[PBE] Ta3Nb2C5 (C2/m): shortest distance from C to its first shell of neighbours = 2.223 Å, longest distance from C to its first shell of neighbours = 2.261 Å
[Stillinger-Weber (force field)] Cd₅S₃SeTe (Imm2), at 6 GPa: volume = 24.7 Å³/atom
[PBE] Ba2LiOsO6 (Fm-3m), +1.5% biaxial strain in the (111) plane, other dimensions held: magnetic moment = 0.06 μB/atom
[PBEsol] LiCu4PSb2 (P4/mmm): calculated band gap = 0.00 eV
[PET-OMat-S (machine-learned potential)] MoGe (P2₁3): volume = 15.6 Å³/atom
[PBE] zinc-blende GaAs (F4̄3m), -3% biaxial strain in the (001) plane: density = 5.187 g/cm³, mean distance to the nearest neighbour = 2.470 Å, shortest distance from Ga to its first shell of neighbours = 2.470 Å, longest distance from Ga to its first shell of neighbours = 2.470 Å, strain normal to the (001) plane = 2.595 % [experiment: unstrained GaAs (F-43m): density 5.32 g/cm³ (semi-insulating)]
[PBEsol] B1 YN: shear modulus (Hill average) = 128.7 GPa, Young's modulus (Hill average) = 308.7 GPa, elastic constant C11 = 348.3 GPa, elastic constant C12 = 82.40 GPa, elastic constant C44 = 125.9 GPa, Poisson's ratio (Hill average) = 0.199
[PBE] MnCo₇ (P4/mmm), +2.4% biaxial strain in the (001) plane, other dimensions held: density of states within about 0.2 eV of the Fermi level = 1.450 states/eV per atom, spin polarisation near the Fermi level = -29.05 %, largest spin moment on one atom = 2.485 μB
[LDA] Ge₂SiN₄ (P2₁/m), +2.4% biaxial strain in the (001) plane, other dimensions held: hole mass (harmonic mean over directions) = 1.253 m_e, mean in-plane stress, positive in tension = 11.08 GPa
[PET-OMat-S (machine-learned potential)] TiNiGeV (Pmn2₁): volume = 13.9 Å³/atom
[MACE-MPA-0 (machine-learned potential)] ScInN2 (R-3m): volume = 12.2 Å³/atom
[PBEsol] Hf₂TiGeO₈ (P2), +1.5% uniaxial strain along [001], other dimensions held (remark: doubtful): hole mass (harmonic mean over directions) = 2.432 m_e
[PBEsol] RbPbI₂Br (Pmmm), at 1.5 GPa, started as P21/m: volume = 39.7 Å³/atom
[Stillinger-Weber (force field)] HgZnTe2 (R3m): volume = 30.9 Å³/atom
[vdW-DF] Ga₂NI (P6̄m2): density of states within about 0.2 eV of the Fermi level = 0.206 states/eV per atom
[PET-OMat-S (machine-learned potential)] TiPtSi₂ (Pmmm), -3.6% uniaxial strain along [010], other dimensions held: energy relative to the unstrained cell = 12.38 meV/atom, uniaxial stress, positive in tension = -7.837 GPa